Computed values

Fr2K2OCl2 [I4/mmm]
functional: GGA-PBEsol
shear modulus (Hill average): 5.74 GPa
Young's modulus (Hill average): 15.20 GPa
elastic constant C11: 37.02 GPa
elastic constant C12: 9.39 GPa
elastic constant C13: 4.87 GPa

K7NaSe4 [P-43m]
functional: GGA-PBEsol
shear modulus (Hill average): 8.00 GPa
Young's modulus (Hill average): 20.92 GPa
highest zone-centre vibration of the computed cell: 158.5 cm⁻¹
energy of mixing from Na2Se and K2Se in the Fm-3m structure: 15.63 meV/atom
Poisson's ratio (Hill average): 0.307
longitudinal speed of sound in a polycrystal: 3.469 km/s

SrAgSn [P63/mmc]
functional: MACE-MPA-0 (machine-learned potential)
shear modulus (Hill average): 19.70 GPa
Young's modulus (Hill average): 49.10 GPa
elastic constant C11: 74.44 GPa
elastic constant C12: 29.25 GPa
elastic constant C13: 21.30 GPa
elastic constant C33: 30.94 GPa

BaCaHgSb2 [Cmc21]
functional: SevenNet-0 (machine-learned potential)
shear modulus (Hill average): 11.39 GPa
Young's modulus (Hill average): 30.37 GPa
Poisson's ratio (Hill average): 0.334
longitudinal speed of sound in a polycrystal: 2.745 km/s
transverse speed of sound in a polycrystal: 1.372 km/s
elastic Debye temperature: 141.3 K

NaKHgTe [F-43m]
functional: PET-OMat-S (machine-learned potential)
shear modulus (Hill average): 5.78 GPa
Young's modulus (Hill average): 15.56 GPa
elastic constant C11: 31.39 GPa
elastic constant C12: 9.70 GPa
elastic constant C44: 3.68 GPa
Poisson's ratio (Hill average): 0.347

Mg3Zn2Se2Te3 [Imm2]
functional: GGA-PBEsol
shear modulus (Hill average): 15.50 GPa
Young's modulus (Hill average): 41.74 GPa
Poisson's ratio (Hill average): 0.346
longitudinal speed of sound in a polycrystal: 3.896 km/s
transverse speed of sound in a polycrystal: 1.888 km/s

Ag5InF8 [C2/m]
functional: r²SCAN
shear modulus (Hill average): 7.24 GPa
Young's modulus (Hill average): 20.65 GPa
Poisson's ratio (Hill average): 0.426
longitudinal speed of sound in a polycrystal: 3.033 km/s
transverse speed of sound in a polycrystal: 1.089 km/s

BaMgBiBr [R-3m]
functional: PET-OMAD-S (machine-learned potential)
shear modulus (Hill average): 15.16 GPa
Young's modulus (Hill average): 38.79 GPa
elastic constant C11: 50.49 GPa
elastic constant C12: 21.86 GPa
elastic constant C13: 21.11 GPa
elastic constant C33: 37.38 GPa

SiGeS4 [P21]
functional: SevenNet-l3i5+D3(BJ) (machine-learned potential)
shear modulus (Hill average): 10.83 GPa
Young's modulus (Hill average): 27.09 GPa
highest zone-centre vibration of the computed cell: 534.9 cm⁻¹
energy of mixing from SiS2 and GeS2 in the P21/c structure: 4.679 meV/atom
Poisson's ratio (Hill average): 0.251

BaSrLaTaO6 [R3]
functional: MACE-MPA-0 (machine-learned potential)
shear modulus (Hill average): 49.11 GPa
Young's modulus (Hill average): 129.1 GPa
highest zone-centre vibration of the computed cell: 731.9 cm⁻¹
energy of mixing from Ba2LaTaO6 and Sr2LaTaO6 in the R-3 structure: 5.563 meV/atom
Poisson's ratio (Hill average): 0.314
longitudinal speed of sound in a polycrystal: 5.248 km/s

Cd4S3Te [Cmmm]
functional: GGA-PBEsol
shear modulus (Hill average): 31.78 GPa
Young's modulus (Hill average): 83.47 GPa
Poisson's ratio (Hill average): 0.313
longitudinal speed of sound in a polycrystal: 4.239 km/s
transverse speed of sound in a polycrystal: 2.211 km/s
elastic Debye temperature: 264.8 K

Mn2Ni3Ag [P4/mmm]
functional: PET-OMat-S (machine-learned potential)
shear modulus (Hill average): 40.58 GPa
Young's modulus (Hill average): 111.1 GPa
elastic constant C11: 156.4 GPa
elastic constant C12: 141.1 GPa
elastic constant C13: 130.5 GPa
elastic constant C33: 151.5 GPa

Ir3PtSn8 [Pm-3m]
functional: GGA-PBEsol
shear modulus (Hill average): 39.22 GPa
Young's modulus (Hill average): 106.7 GPa
highest zone-centre vibration of the computed cell: 178.7 cm⁻¹
Poisson's ratio (Hill average): 0.360
longitudinal speed of sound in a polycrystal: 4.018 km/s
transverse speed of sound in a polycrystal: 1.881 km/s

Lu4SnC2P [P-6m2]
functional: PET-OMat-S (machine-learned potential)
shear modulus (Hill average): 50.02 GPa
Young's modulus (Hill average): 125.8 GPa
elastic constant C11: 153.2 GPa
elastic constant C12: 55.98 GPa
elastic constant C13: 47.45 GPa
elastic constant C33: 170.0 GPa

AgCuGa2Se4 [I-42m]
functional: PET-MAD-S 1.6+D3(BJ) (machine-learned potential)
shear modulus (Hill average): 21.33 GPa
Young's modulus (Hill average): 57.50 GPa
elastic constant C11: 78.06 GPa
elastic constant C12: 53.55 GPa
elastic constant C13: 54.52 GPa
elastic constant C33: 85.69 GPa

GaAl2BN4 [I-42m]
functional: PET-OMAD-S (machine-learned potential)
shear modulus (Hill average): 147.2 GPa
Young's modulus (Hill average): 361.5 GPa
elastic constant C11: 350.6 GPa
elastic constant C12: 158.4 GPa
elastic constant C13: 158.1 GPa
elastic constant C33: 340.2 GPa

YNi2Ge [R-3m]
functional: SevenNet-l3i5 (machine-learned potential)
shear modulus (Hill average): 45.19 GPa
Young's modulus (Hill average): 119.0 GPa
elastic constant C11: 203.2 GPa
elastic constant C12: 89.73 GPa
elastic constant C13: 63.38 GPa
elastic constant C33: 153.6 GPa

Y4SiSeS2 [P2/m]
functional: PET-OMat-S (machine-learned potential)
shear modulus (Hill average): 45.90 GPa
Young's modulus (Hill average): 114.7 GPa
Poisson's ratio (Hill average): 0.250
longitudinal speed of sound in a polycrystal: 5.371 km/s
transverse speed of sound in a polycrystal: 3.102 km/s
elastic Debye temperature: 360.9 K

LaAu2Ga2 [I4/mmm]
functional: PET-OMat-S (machine-learned potential)
shear modulus (Hill average): 25.60 GPa
Young's modulus (Hill average): 69.65 GPa
elastic constant C11: 125.8 GPa
elastic constant C12: 45.03 GPa
elastic constant C13: 72.08 GPa
elastic constant C33: 122.7 GPa

AlGa11 [Cm]
functional: PET-OMAD-S (machine-learned potential)
shear modulus (Hill average): 21.97 GPa
Young's modulus (Hill average): 57.38 GPa
highest zone-centre vibration of the computed cell: 357.3 cm⁻¹
Poisson's ratio (Hill average): 0.306
longitudinal speed of sound in a polycrystal: 3.918 km/s
transverse speed of sound in a polycrystal: 2.071 km/s

K2BaW2O8 [R-3m]
functional: HISS
shear modulus (Hill average): 13.01 GPa
Young's modulus (Hill average): 34.88 GPa
elastic constant C11: 51.15 GPa
elastic constant C12: 24.71 GPa
elastic constant C13: 25.12 GPa
elastic constant C33: 83.65 GPa

Zn3S2Te [I-4m2]
functional: Stillinger-Weber (force field)
shear modulus (Hill average): 29.04 GPa
Young's modulus (Hill average): 78.65 GPa
elastic constant C11: 167.5 GPa
elastic constant C12: 62.33 GPa
elastic constant C13: 68.30 GPa
elastic constant C33: 100.4 GPa

K2TlCl3 [Immm]
functional: LDA
shear modulus (Hill average): 10.68 GPa
Young's modulus (Hill average): 28.27 GPa
Poisson's ratio (Hill average): 0.324
longitudinal speed of sound in a polycrystal: 3.312 km/s
transverse speed of sound in a polycrystal: 1.692 km/s

Sc2HfCu [P4/mmm]
functional: PET-OMat-S (machine-learned potential)
shear modulus (Hill average): 37.81 GPa
Young's modulus (Hill average): 97.63 GPa
elastic constant C11: 125.8 GPa
elastic constant C12: 54.26 GPa
elastic constant C13: 59.10 GPa
elastic constant C33: 106.1 GPa

Y4Sn3Ge [Cm]
functional: MACE-MPA-0 (machine-learned potential)
shear modulus (Hill average): 40.71 GPa
Young's modulus (Hill average): 101.3 GPa
highest zone-centre vibration of the computed cell: 179.2 cm⁻¹
energy of mixing from YSn and YGe in the Cmcm structure: 21.26 meV/atom
Poisson's ratio (Hill average): 0.245
longitudinal speed of sound in a polycrystal: 4.432 km/s

Rb2HfCl4Br2 [I4/m]
functional: GGA-PBEsol
shear modulus (Hill average): 4.83 GPa
Young's modulus (Hill average): 12.45 GPa
elastic constant C11: 18.72 GPa
elastic constant C12: 4.62 GPa
elastic constant C13: 6.68 GPa

Y2SbO2 [I4/mmm]
functional: MACE-MPA-0 (machine-learned potential)
shear modulus (Hill average): 30.70 GPa
Young's modulus (Hill average): 82.64 GPa
elastic constant C11: 131.9 GPa
elastic constant C12: 87.79 GPa
elastic constant C13: 55.87 GPa
elastic constant C33: 143.7 GPa

MgAg2SiS4 [I-42m]
functional: GGA-PBEsol
shear modulus (Hill average): 18.05 GPa
Young's modulus (Hill average): 49.75 GPa
elastic constant C11: 84.09 GPa
elastic constant C12: 61.39 GPa
elastic constant C13: 59.28 GPa

BaSrCa2O4 [P4/mmm]
functional: GGA-PBEsol
shear modulus (Hill average): 56.18 GPa
Young's modulus (Hill average): 140.8 GPa
highest zone-centre vibration of the computed cell: 374.6 cm⁻¹
Poisson's ratio (Hill average): 0.253
longitudinal speed of sound in a polycrystal: 6.053 km/s
transverse speed of sound in a polycrystal: 3.479 km/s

Ga4P3N [Cm]
functional: PET-OMAD-S (machine-learned potential)
shear modulus (Hill average): 51.47 GPa
Young's modulus (Hill average): 130.1 GPa
highest zone-centre vibration of the computed cell: 503.4 cm⁻¹
energy of mixing from GaN and GaP in the P63mc structure: 153.6 meV/atom
Poisson's ratio (Hill average): 0.264
Vickers hardness (empirical estimate): 7.772 GPa

NaAlPb2O6 [R3]
functional: GGA-PBEsol
shear modulus (Hill average): 60.58 GPa
Young's modulus (Hill average): 154.3 GPa
elastic constant C11: 212.7 GPa
elastic constant C12: 96.00 GPa
elastic constant C13: 61.59 GPa

K2HgBr2Cl2 [C2/m]
functional: GGA-PBEsol
shear modulus (Hill average): 7.58 GPa
Young's modulus (Hill average): 20.18 GPa
highest zone-centre vibration of the computed cell: 249.2 cm⁻¹
Poisson's ratio (Hill average): 0.330
longitudinal speed of sound in a polycrystal: 2.759 km/s
transverse speed of sound in a polycrystal: 1.389 km/s